| Compound | Space group | System | Functional | Remark | Result |
|---|---|---|---|---|---|
| P-4m2 GaAlAs2 with 6.8×10²⁰ Zn atoms/cm³ occupying 6.25% of the Al positions | - | ordered alloy, periodic array of neutral dopants, at the undoped r2SCAN lattice | DFT (r2SCAN) | not checked against measurements | spin-orbit correction to the Fermi level's depth below the valence band maximum of the undoped host with rigid bands at the same hole density 0.087 eV |
| SiCl3–Cl bond-breaking step SiCl4* → SiCl3* + Cl* on Ni-terminated δ-Ni2Si(100) (b < a < c) with 13.4 Si nm⁻² preadsorbed | - | 1.05 nm² cell | harmonic transition-state theory on r2SCAN+rVV10//rev-vdW-DF2 | the same calculation in rev-vdW-DF2 missed its lab check on clean surfaces' barriers; the surface itself rearranges; the saddle is mainly another motion than the bond's breaking | log10(k_rev/s⁻¹) at 300 °C, per site at unit coverages -9.9 |
| N-covered Rh(100) at a coverage of 3.5 N atoms/nm², starting from the clean surface | - | reaction NH3(g) → N(surface) + 3/2 H2(g), 1.15 nm² cell | RPBE//r2SCAN+rVV10 | r2SCAN+rVV10 missed its lab check | average reaction energy from zero to this coverage 0.68 eV |
| beta-N4Si3 | - | carbon substitutional on silicon neighboring a titanium substitutional on silicon, net spin 1 μB at charge -1 and 0 μB at charge -2, in a metastable form at charge -1 | HISS | the spin is unsure; a lower electronic state was found; such values missed their lab check | E_abs for electron photoemission to the conduction band from q = -2 (vertical) 4.22 eV; E_em^vert (h⁺ capture, initial q = -2) 2.41 eV |
| Ti(CH3)Cl2 + CH3Cl abstraction channel of the gas-phase Ti(CH3)Cl3 + CH3 reaction | - | - | ωB97M-V//ωB97X-D3(BJ) | this method missed its lab check on transition metals' reaction enthalpies | reaction enthalpy ΔH_r (298 K) 33.5 kJ mol⁻¹; Δ_rG(100 °C, 1 bar) 23.6 kJ mol⁻¹; Δ_rG(200 °C, 1 bar) 22.0 kJ mol⁻¹; Δ_rG(300 °C, 1 bar) 20.8 kJ mol⁻¹; Δ_rG(400 °C, 1 bar) 19.9 kJ mol⁻¹ |
| clean monoclinic HfO2(001) slab | - | surface Hf atom (bonded to 6 O; 0.8 Å below the adsorbate-free surface's top heavy atom) beside intact adsorbed SiMe2(NMe2)2, coverage 0.95 per nm² | PBEsol ΔSCF on r2SCAN+rVV10 geometries | its lab check passed, but had no case like this; the surface is metastable, as it has a lower form; a bond of the surface opens; less sure for a transition metal in a compound | binding energy offset of the hafnium 4f7/2 photoemission peak from the substrate's own peak -0.27 eV |
| antipolar o-ZrO2 (Pbca) with 12.5% of cation sites occupied by Y and 6.25% by W | - | stress-free, one quasi-random Zr26Y4W2O64 cell | r2SCAN+rVV10 | - | volume per cation site 34.10 Å^3 |
| α-cristobalite SiO2(101) with 4.9 single silanols per nm² | - | band of the Si-O stretch of OH bonded to Si (mixed with the motion of the slab's own bonds; 2 modes per cell) at the reacting site before the step O-HfI3* + H → O-HfI2* + HI (earlier: HfI4 binds at O-H and loses I as HI), 1.6 nm² cell | rev-vdW-DF2 | not checked against measurements | IR band intensity per simulation cell (electric field along the surface normal) 20 km/mol |
| tantalum diffusion in the Ir lattice | - | - | DFT (r2SCAN) | this method missed its lab check | activation energy of diffusion, E_a, with any defect formation energy included 4.38 eV |
| glassy La2Hf2O7 | - | reaction La-O + H2O → La-OH + H-O of one molecule with one La-O bond, lowest found in a search over such bonds | r2SCAN+rVV10 | barely checked against measurements; a learned potential made the glass; probably about 0.2 eV too low, to judge by coupled cluster on molecules; the search is unsure in glasses with a metal; the attacked bond doesn't fully break; the energy may include a settling of the glass | barrier height ΔE‡ relative to the infinitely separated molecule and glass -0.97 eV |
| gaseous c-C4H8 | - | name: cyclobutane | G0W0@ωB97X-D3(BJ)//ωB97X-D3(BJ) | not checked against measurements | negative of the energy of occupied level 8 relative to vacuum, counted from the highest, degenerate levels grouped 21.5 eV; negative of the energy of occupied level 9 relative to vacuum, counted from the highest, degenerate levels grouped 26.3 eV |
| hexagonal Re | P6_3/mmc, No. 194 | freestanding 0.72 nm (10-10) film, 6 atomic layers, both faces Re-terminated and cut 0.80 Å above the next layer | RPBE on rescaled r2SCAN geometries | - | density of states at the Fermi level 1.06 states/(eV atom) |